Calculated properties

When Cs₄Y₃NpSe₈ (space group R-3m, rhombohedral) is calculated with r2SCAN+rVV10, the magnetization M is 0.25 μB/atom.
We ran r²SCAN on Mg₃Rh₂AuIn₃ (space group P-62m, hexagonal) and found that its interband imaginary permittivity ε″ at 3 eV is 17 and its interband imaginary permittivity ε″ at 5 eV is 7.2.
When Sc2Mg2Au3 (space group R-3m) is calculated with r²SCAN, the hyperbolic bandwidth is 0.00 eV and the mean imaginary part of the interband dielectric function from 800 to 2500 nm is 43.
We ran r²SCAN on NaGd(SO₄)₂ (space group P2₁/m, monoclinic) and found that its dNN(S–O) is 1.45 angstrom, its dNN(Gd–O) is 2.31 angstrom and its dNN(Na–O) is 2.32 angstrom.